Computed values

DFT-LDA predicts that GaIn2P3 [Imm2] has a cell volume per atom of 23.0 Å3/atom.
MEAM (force field) predicts that CoFeNi [Imm2] (+2% uniaxial strain parallel to [100]) has a cell volume per atom of 11.4 Å3/atom.
PET-OMat-S (machine-learned potential) predicts that Hf2MoN6Zr3 [Cm] (-2.25% (100) biaxial strain) has a cell volume per atom of 11.3 Å3/atom.
DFT (r2SCAN) predicts that Si3TiV4 [I4/mcm] has a cell volume per atom of 13.2 Å3/atom.